First-principles data

Crystal	Case	Method	Remark	Result
bare (110) face of tungsten	MoCl5 adsorbed on a full inhibitor layer of phenylphosphonic acid (bound by PhPO3H2 → PC6H6O3* + ½ H2; 2.0 per nm²), less one molecule per cell,, lateral cell area 1.48 nm², under 10 Pa of gas	transition-state theory on r²SCAN+rVV10	not checked against measurements; with estimated vibrations	log10 of the equilibrium fractional coverage by the intact molecule, ignoring reactions (400 °C) 0.0
bare (111) face of copper	reaction Ru(tmm)(CO)3 → Ru(CO)3* + tmm* (Ru(tmm)(CO)3 = tricarbonyl(trimethylenemethane)ruthenium) at a full inhibitor layer of 1,3-diisopropylimidazol-2-ylidene (bound by IiPr → IiPr*; 1.3 per nm²), lateral cell area 1.48 nm², under 10 Pa of gas	transition-state theory on optB88-vdW//r²SCAN+rVV10	not checked against measurements; from a constrained structure, not a true saddle; the top may be a constrained point on the way into the layer; with estimated vibrations	log10 of the net rate per site in s⁻¹, ignoring competing reactions (150 °C) -12.9; log10 of the net rate per site in s⁻¹, ignoring competing reactions (250 °C) -11.7; log10 of the net rate per site in s⁻¹, ignoring competing reactions (350 °C) -11.8
bare Ru(0001)	reaction [C11H26NSi]* + Hf(NMe2)4 → NMe2* + [C11H26NSi]Hf(NMe2)3* (Hf(NMe2)4 = tetrakis(dimethylamido)hafnium) at a full inhibitor layer of (dimethylamino)dimethyl(octyl)silane (bound by SiMe2(nOct)(NMe2) → SiC12H28N* + ½ H2; 1.9 per nm²), less one molecule per cell,, 1.57 nm² cell, gas at 10 Pa	transition-state theory on r²SCAN+rVV10	not checked against measurements; from a constrained structure, not a true saddle; the final products' energy is unknown; the reference layer relaxed to a lower form; with estimated vibrations	log10 of the net rate per site in s⁻¹, ignoring competing reactions (150 °C) -23.0; log10 of the net rate per site in s⁻¹, ignoring competing reactions (250 °C) -19.8; log10 of the net rate per site in s⁻¹, ignoring competing reactions (350 °C) -17.7
amorphous HfO<sub>2</sub> surface bearing 6.7 OH groups per nm²	reaction [C7H5O2]* + HfCl4 → Cl* + [C7H5O2]HfCl3* at a full inhibitor layer of benzoic acid (bound by PhCOOH + OH* → C7H5O2* + H2O; 5.0 per nm²), lateral cell area 1.19 nm², under 10 Pa of gas	transition-state theory on r²SCAN+rVV10	not checked against measurements; from a constrained structure, not a true saddle; one patch of a glass that a learned potential made; with estimated vibrations	Arrhenius activation energy of the reaction from the adsorbed state (250 °C) 3.41 eV; log10 of the prefactor of the reaction from the adsorbed state in s⁻¹ (250 °C) 11.4; log10 of the rate constant of the reaction from the adsorbed state in s⁻¹ (250 °C) -21.5; log10 of the reaction probability per collision (250 °C) -34.9
amorphous SiO2 with 4.1 OH per nm²	reaction O-H* + MoO2Cl2 → O-MoO2Cl* + HCl at a full inhibitor layer of benzoic acid (bound by PhCOOH + OH* → C7H5O2* + H2O; 3.4 per nm²), less one molecule per cell,, 1.45 nm² cell, gas at 10 Pa	transition-state theory on r²SCAN+rVV10	not checked against measurements; one patch of a glass that a learned potential made; the slab has a lower form; with estimated vibrations	Arrhenius activation energy of the reaction from the adsorbed state (400 °C) 0.99 eV
bare (100) face of TiN	reaction [C4H7O2]* + Ru(EtCp)2 → EtCp* + [C4H7O2]Ru(EtCp)* (Ru(EtCp)2 = bis(ethylcyclopentadienyl)ruthenium) at a full inhibitor layer of butanoic acid (bound by nPrCOOH → C4H7O2* + ½ H2; 5.6 per nm²), lateral cell area 1.78 nm², under 10 Pa of gas	transition-state theory on rev-vdW-DF2//r²SCAN+rVV10	not checked against measurements; from a constrained structure, not a true saddle; the final products' energy is unknown; with estimated vibrations	log10 of the net rate per site in s⁻¹, ignoring competing reactions (150 °C) -93.2; log10 of the net rate per site in s⁻¹, ignoring competing reactions (250 °C) -75.6; log10 of the net rate per site in s⁻¹, ignoring competing reactions (350 °C) -63.6
NiSi(010) without adsorbates, in the Pnma convention that takes b as the shortest axis	tricarbonyl(2,3-dimethylbutadiene)ruthenium adsorbed, supercell area of 1.13 nm²	transition-state theory on rev-vdW-DF2//r²SCAN+rVV10	not checked against measurements; a lower, reacted state exists; includes a rearrangement of the surface; the slab has a lower form	Arrhenius activation energy of molecular desorption (250 °C) 1.73 eV; log10 of the rate constant of molecular desorption in s⁻¹ (150 °C) 1.0; log10 of the rate constant of molecular desorption in s⁻¹ (250 °C) 5.0; log10 of the rate constant of molecular desorption in s⁻¹ (350 °C) 7.7; log10 of the rate constant of molecular desorption in s⁻¹ (450 °C) 9.6
bare Mo(110)	tricarbonyl(trimethylenemethane)ruthenium adsorbed on a full inhibitor layer of ethanol (bound by EtOH → C2H5O* + ½ H2; 5.9 per nm²), less one molecule per cell,, 1.54 nm² cell, gas at 10 Pa	transition-state theory on r²SCAN+rVV10	not checked against measurements; it binds more strongly between the inhibitors; the reference layer relaxed to a lower form; with estimated vibrations	log10 of the equilibrium fractional coverage by the intact molecule, ignoring reactions (250 °C) -10.1